Simulation summary

We ran r2SCAN on Al3Ga4MgCa2 [P-4m2] and found that its magnitude of CQ(Mg) is 3.98 MHz and its highest Mg NQR frequency is 1.20 MHz.
We ran r2SCAN on Li2NaSb3S6 [C2/m] and found that its formation energy from the elements is -0.7 eV per atom.
When CsCaMnCl5 [C2/c] is calculated with r2SCAN+U+rVV10, the E_hull is 73 meV per atom and the crystal density is 2.66 g/cc.
When RhLaSe [P3m1] is calculated with r2SCAN, the EFG Vzz (Se) is -16.1 ×10²¹ V/m² and the ηQ(Se) is 0.00.
We ran r2SCAN on WGaNaO5 [C2/c] and found that its n(Ga 4s) per atom summed over filled states is 0.4, its occupied Ga 4s band centre relative to the VBM is -5.77 eV, its n(Ga 4p) per atom summed over filled states is 0.7, its occupied Ga 4p band centre relative to the VBM is -3.40 eV, its n(W 5d) per atom summed over filled states is 3.0 and its occupied W 5d band centre relative to the VBM is -4.21 eV.
When TiScGe4 [Amm2] is calculated with r2SCAN, the mean net atomic charge of Sc from Bader analysis is 1.49 e, the mean net atomic charge of Ti from Bader analysis is 1.32 e and the mean net atomic charge of Ge from Bader analysis is -0.70 e.
We ran HSE06 on C16H12O5 [P-1] and found that its calculated energy band gap is 2.4 eV.
We ran r2SCAN on Ba3CoC3N3 [P63/m] and found that its mean net atomic charge of Ba from Bader analysis is 1.45 e, its mean net atomic charge of Co from Bader analysis is 0.07 e, its mean net atomic charge of C from Bader analysis is 0.21 e and its mean net atomic charge of N from Bader analysis is -1.68 e.
We ran r2SCAN+rVV10 on VMo3Se8 [P-6m2] and found that its ⟨V_Bader⟩(V) is 9.8 Å³, its ⟨V_Bader⟩(Mo) is 13.9 Å³ and its ⟨V_Bader⟩(Se) is 24.6 Å³.
We ran r2SCAN on Pt2ZrScCa [I-4m2] and found that its g(EF) is 0.76 per eV per atom.
We ran HSE06 on Hg2GeSe [Pmn21] and found that its calculated Eg (with SOC) is 0.00 eV.
We ran r2SCAN on Zn9ZrSc2 [R-3m] and found that its magnitude of CQ(Zr) is 4.26 MHz and its highest Zr NQR frequency is 1.21 MHz.
When W2TeSe3 [P3m1] is calculated with r2SCAN+rVV10, the energy offset between the first and second valence bands is 0.37 eV.
When CuPd4Ti [C2/m] is calculated with r2SCAN, the unscreened free-carrier plasma energy ħω_p is 4.16 eV, the minimum Drude plasma frequency over polarization directions is 3.46 eV, the lowest bulk plasmon energy is 8.57 eV, the solar absorptance of an opaque sample is 38 %, the daylight transmittance of a 10 nm film is 12 % and the energy width ΔE of the hyperbolic window is 0.00 eV.
When ZnNiCe [P-62m] is calculated with r2SCAN, the dNN(Ni–Zn) is 2.51 Å and the dNN(Ce–Ni) is 2.84 Å.
When Bi2Pd4Sr [P42/mnm] is calculated with r2SCAN, the real part ε1 of the complex permittivity for 633 nm light is -8.0 and the Im(ε) at 633 nm is 16.
When CsOCN [Ima2] is calculated with r2SCAN, the effective mass of holes in the b direction is 6.3 m_e, the c-axis hole mass mh,c is 8.6 m_e and the hole effective mass along the a axis is 8.6 m_e.
When Cu3PdBa2Sb4 [P-4m2] is calculated with r2SCAN, the mean net atomic charge of Ba from Bader analysis is 1.28 e, the mean net atomic charge of Pd from Bader analysis is -0.55 e, the mean net atomic charge of Cu from Bader analysis is -0.10 e and the mean net atomic charge of Sb from Bader analysis is -0.42 e.
When SnY6Se5 [C2/m] is calculated with r2SCAN+rVV10, the ε″ (interband, 0.5 eV) is 32, the ε″ (interband, 0.75 eV) is 8.9, the ε″ (interband, 1 eV) is 3.7, the ε″ (interband, 1.25 eV) is 2.4, the ε″ (interband, 1.5 eV) is 2.1 and the ε″ (interband, 2 eV) is 4.5.
When Th2Ni17-type Fe17Y2 is calculated with r2SCAN, the g(EF) is 0.54 per eV per atom.
We ran r2SCAN on Pd4Sc5Si6 [Immm] and found that its formation energy from the elements is -1.0 eV per atom.
We ran r2SCAN on TaInO3 [C2/m] and found that its effective mass of holes in the b direction is 1.2 m_e, its hole effective mass at 2° from the normal to the bc plane is 2.7 m_e and its hole effective mass at 2° from the c axis is 7.6 m_e.
When NiSc6Sb2 [P-62m] is calculated with r2SCAN, the ε″ (interband, 0.5 eV) is 35, the ε″ (interband, 0.75 eV) is 28, the ε″ (interband, 1 eV) is 26, the ε″ (interband, 1.25 eV) is 25, the ε″ (interband, 1.5 eV) is 20 and the ε″ (interband, 2 eV) is 11.
When Ag3Pt5 [Amm2] is calculated with r2SCAN, the dNN(Pt–Ag) is 2.73 Å, the Pt–Pt nearest-neighbor distance is 2.74 Å and the Ag–Ag nearest-neighbor distance is 2.78 Å.